DFT results

Within r²SCAN, AgScW2O8 (space group C2/c) is found to have a calculated E_g of 2.23 eV.

Sn2Zr2Y3Ge(100) surface (space group #63) was studied in r²SCAN, where its surface energy equals 1.35 J/m2.

Within HSE, Mg3ZnIn8S16 (space group Pm) is found to have a calculated minimum vertical gap between the valence and conduction bands of 2.08 eV.

Within r²SCAN, Ga2NiNaGe (space group #107) is found to have a calculated E_g of 0.00 eV.

Within r2SCAN+rVV10, W3SbSe5 (space group Cm) is found to have a ρ of 9.28 g/cc, an energy above the convex hull of competing phases of 128 meV per atom, an E_coh of 4.99 eV atom⁻¹ and a DOS at the Fermi level of 0.11 per eV per atom.

Within HSE06 with spin-orbit coupling where it matters, averaged at 300 K, over all directions, Ga4BeP4Se (space group #31) (carriers: holes) is found to have a direction-averaged hole mass from HSE06 of 0.38 mₑ.

Cu3SbS4 (space group #31) was studied in r²SCAN, where its magnetic moment equals 0.00 Bohr magnetons per atom.

Tc2Ca2LiCsO10 (space group #129) was studied in r²SCAN, where its rigidity modulus equals 14 GPa and its modulus of elasticity in tension equals 37 GPa.

Within r²SCAN, Sc2B3C (space group P6/mmm) is found to have a cell volume per atom of 9.5 A^3/atom.

Within r2SCAN+U, iron(II) molybdate (FeMoO4) (space group #2) is found to have an overpotential for the oxygen evolution reaction (OER) of 0.51 V, a reaction Gibbs energy ΔG of the OH-to-O step of 1.40 eV, a free energy of adsorption ΔG_ads of OH of 1.74 eV and a distance of the descriptor ΔG(*O) − ΔG(*OH) from 1.6 eV of 0.20 eV.

Within r²SCAN, Mn3Cu7SrLiGe4Se16 (space group #1) is found to have a ρ of 5.07 g/cc, an energy above the convex hull of competing phases of 54 meV per atom and an E_coh of 3.57 eV atom⁻¹.

The (01-12) surface of Sc2HfTaRu4 (space group R-3m) was studied in r²SCAN, where its surface energy equals 2.70 J/m2.

Within RPBE, Rh2Y2Li (space group #127) (remark: −0.54 eV on another face) is found to have a RPBE ΔE_ads(*N) of -0.76 eV.

LiBC (space group P63/mmc) was studied in an optimally tuned hybrid (PBE-based), where its calculated E_g^dir − E_g (optimally tuned hybrid) equals 0.31 eV, its tuned short-range Hartree–Fock exchange fraction equals 16.7 % and its Wannier function spread (tuning orbital) equals 3.27 Å².

Within HSE, TaBa3F11 (space group #69) is found to have a calculated minimum vertical gap between the valence and conduction bands of 7.01 eV.

Cs2KGaF6 (space group R-3m) was studied in r2SCAN+rVV10, where its ρ equals 4.34 g/cc and its E_coh equals 4.18 eV atom⁻¹.

Within r²SCAN, the (010) surface of BaIrO2 (space group Cmcm) is found to have a work function φ of 1.94 eV.

Within r²SCAN, magnesium sulphide (MgS) (space group #99) (nonmagnetic calculation) is found to have a ρ of 2.58 g/cc and an E_coh of 3.97 eV atom⁻¹. As measured, MgS (Fm-3m) has a cohesive energy of 185 kcal/mol (six-coordinate structure). As measured, MgS (NaCl type, Fm-3m) has a density of 2.66 g/cm³.

Within r²SCAN, Os3Ge4As3 (space group Im-3m) is found to have a calculated minimum vertical gap between the valence and conduction bands of 0.95 eV.

Within GGA-PBEsol, Mo3Mg2Li2O8 (space group #8) is found to have an E_f of -2.14 eV atom⁻¹.

Within r²SCAN, V4CrAl6SiO24 (space group #1) is found to have a bulk modulus K of 110 GPa.

ZnCuAgSiS4 (space group #82) was studied in r2SCAN+rVV10, where its E_f equals -0.61 eV atom⁻¹.

TiW2Cr2Co5Ge5 (space group Imm2) was studied in r²SCAN, where its cell volume per atom equals 14.4 A^3/atom.

Sn3SiO5 (space group #4) was studied in G0W0 with spin-orbit coupling, where its calculated E_g equals 2.92 eV.

HgSe6S2 (space group #5) was studied in r2SCAN+rVV10, where its cell volume per atom equals 25.3 A^3/atom.

Within HSE, ZnCaGeO4 (space group #62) is found to have a calculated minimum vertical gap between the valence and conduction bands of 4.44 eV and a calculated E_gap with SO coupling of 4.44 eV.

Within r²SCAN, the (01-12) surface of Hf2IrPdSnAs (space group R3m) (remark: may be polar) is found to have a surface energy of 1.76 J/m2.

Within a calculation of effective masses (r2SCAN on HSE06's structure, without spin-orbit coupling), GaBeSiN3 (space group #4) is found to have an electron density-of-states effective mass of 0.38 mₑ, a hole DOS mass of 3.04 mₑ, a direction-averaged hole mass of 1.33 mₑ, a minimum interband spacing to the next-higher band over near-edge electron states of 1.15 eV, an electron effective mass in the lightest direction of 0.38 mₑ and an electron effective mass in the heaviest direction of 0.40 mₑ.

NaMgP (space group P4/nmm) was studied in r²SCAN, where its ρ equals 2.04 g/cc, its energy above the convex hull of competing phases equals 5 meV per atom and its E_coh equals 2.82 eV atom⁻¹.

Cr2Ge3O12 (space group #14) was studied in HSE, where its calculated E_g equals 1.59 eV.

InLaTe2 (space group #166) was studied in r2SCAN+rVV10, where its bulk modulus K equals 30 GPa.

The (101) surface of CdPdSn2O7 (space group Cmcm) was studied in r2SCAN+rVV10 (remark: the crystal distorts in a learned potential), where its ionization potential (semilocal DFT) equals 7.07 eV and its electron affinity (semilocal DFT) equals 5.59 eV.